Computed values

Pb$_{7}$SSe$_{2}$Te$_{4}$ (No. 1), neutral native Pb interstitial (Pb$_{i}$), 28 atoms/cell by HSE12s => calculated largest energy gap near the Fermi level 0.224 eV, calculated HOMO-LUMO gap 0.167 eV
ordered Ta$_{0.25}$Nb$_{0.75}$O$_{2}$ (No. 71) by PBEsol => bulk modulus K 258 GPa
USb (Fm-3m) by PBEsol => calculated electronic band gap 0.0 eV; vs observed: band gap 0 eV (NaCl type, metallic, no gap)
Zr2PtS6 (P-3m1), neutral Pt-on-Zr antisite, 36-atom cell by r²SCAN+D3(BJ) => mean outward NN displacement Δr around the defect -0.111 angstrom, largest displacement of a host atom 0.122 angstrom
ZnSiAs$_{2}$ (zinc silicon arsenide) (No. 40) by BLYP => calculated electronic band gap 0.0 eV; vs observed: ZnSiAs2 (I-42d): band gap 1.74 eV
ZrTi4VN6 (P1), neutral Ti vacancy (site 3 of 4), 36-atom cell by PBEsol => density of states within about 0.4 eV of the Fermi energy 0.406 states/eV per atom
CsPH (No. 1), neutral H vacancy (V$_{H}$) (3-fold site), 36-atom simulation cell, with respect to the elemental phases by r²SCAN+D4 => energy of formation 0.6 eV
HfTi$_{2}$C (No. 65), (100) surface plane, film 9.2 angstroms in thickness by PBEsol => density of states within about 0.2 eV of the Fermi energy 1.083 states/eV per atom
TaWMoSi$_{6}$ (No. 107), (110) surface plane, film 4.5 angstroms in thickness by PET-MAD-S 1.6 (machine-learned potential) => specific surface energy 2.2 J/m^2
In$_{2}$Ga$_{3}$P$_{3}$S$_{3}$ (No. 6), neutral native S interstitial (S$_{i}$), 33-atom simulation cell, with respect to the elemental phases by PET-OMat-S (machine-learned potential) => energy of formation 0.8 eV
BaNiCu$_{2}$ (No. 160), (11$\bar{2}$0) surface plane, film 6.3 angstroms in thickness by MS0 (remark: doubtful: it includes the strain energy of another functional's geometry) => specific surface energy 0.9 J/m^2
HfZrMoIr (No. 216), neutral Hf-on-Ir antisite defect (Hf$_{Ir}$), 32-atom simulation cell, with respect to the elemental phases by r²SCAN => energy of formation 2.2 eV
RbTl$_{3}$I$_{4}$ (No. 65), neutral I vacancy (V$_{I}$) (next to 1 Rb and 5 Tl), 32-atom simulation cell, with respect to the elemental phases by r²SCAN => energy of formation 3.2 eV
ZrRhAs (No. 62), (010) surface plane, film 3.9 angstroms in thickness by r²SCAN => density of states within about 0.2 eV of the Fermi energy 0.702 states/eV per atom
Zr$_{2}$Ta$_{3}$Ir (No. 194) by MACE-MPA-0 (machine-learned potential) => C$_{44}$ 59.24 GPa, Poisson's ratio ν$_{H}$ in the Hill approximation 0.335, polycrystalline longitudinal sound velocity 4.285 km s⁻¹, transverse wave speed c$_{T}$ in a polycrystalline solid 2.132 km s⁻¹, Debye characteristic temperature from elastic data 265.2 K
rhombohedral europium oxyfluoride by r²SCAN => cell volume per atom 14 Å³/atom
SbAsTe$_{3}$ (No. 12), substitutional Pb impurity at the Sb site (Pb$_{Sb}$), substitution level 1/6 by rVV10 => density of states within about 0.4 eV of the Fermi energy 0.341 states/eV per atom
Ta$_{4}$Cr$_{2}$C$_{3}$ (No. 156), substitutional Nb impurity at the Ta site (Nb$_{Ta}$) (site 4 of 4), substitution level 1/16 by r²SCAN => a-axis length 3.044 angstrom, unit-cell edge length c 14.01 angstrom, ⟨d⟩ from the doped site to its 3 NNs 2.181 angstrom, atomic volume change ΔΩ/Ω$_{0}$ 0.083 %
ordered AlP$_{0.2}$Sb$_{0.8}$ (No. 160), (11$\bar{2}$0) surface plane, film 4.3 angstroms in thickness by HSE06 => specific surface energy 0.5 J/m^2
Pd$_{2}$Se$_{3}$ (No. 63), sheet, 3-layer by LDA => VBM depth below vacuum 4.9 eV
La5AuSn2 (Pbam), As substituting for Sn, 1 in 8 by PBEsol => energy of substitution -0.9 eV
Li$_{4}$Mg$_{4}$Bi$_{3}$As (No. 215) by PBEsol => E$_{form}$ -0.5 eV/atom
ScNi4Au (F-43m), neutral Au vacancy, 24-atom cell by PBEsol => density of states within about 0.4 eV of the Fermi energy 1.089 states/eV per atom
Tl$_{4}$InBr$_{5}$ (No. 87), (100) surface plane, film 20.7 angstroms in thickness by r²SCAN => calculated minimum vertical band gap 2.368 eV
Ba$_{3}$Au$_{4}$ (No. 71), (010) surface plane, film 11.7 angstroms in thickness by PBEsol => work function φ 2.7 eV
InRhF$_{6}$ (No. 12), sheet, 2-layer by HSE06+D3 => conduction-band effective mass 1.14 m_e
Zn$_{6}$S$_{2}$Se$_{3}$Te (No. 115), neutral S vacancy (V$_{S}$), 24 atoms/cell by HSE06 => calculated largest energy gap near the Fermi level 2.133 eV, calculated HOMO-LUMO gap 2.133 eV
ZrNbRu$_{2}$ (No. 225), neutral Zr vacancy (V$_{Zr}$), 32 atoms/cell by r²SCAN => density of states within about 0.4 eV of the Fermi energy 0.657 states/eV per atom
Ti$_{6}$CN$_{2}$ (No. 136), (001) surface plane, film 13.7 angstroms in thickness by r²SCAN => mean nearest-neighbour (NN) spacing 2.031 angstrom, slab thickness between the outermost nuclei 12.05 angstrom, shortest interatomic distance d$_{min}$ 1.905 angstrom
In3Ga4Ge2 (P-62m), (10-10) surface, 12.5 Å film by r²SCAN => density of states within about 0.2 eV of the Fermi energy 0.392 states/eV per atom
Ta5Sn (Cmmm), (010) surface, 13.7 Å film by HSE06 => density of states within about 0.2 eV of the Fermi energy 0.620 states/eV per atom
TiP$_{2}$S$_{6}$ (No. 146), neutral S vacancy (V$_{S}$) (site 1 of 2), 36 atoms/cell by r²SCANh => calculated largest energy gap near the Fermi level 1.846 eV, calculated HOMO-LUMO gap 1.846 eV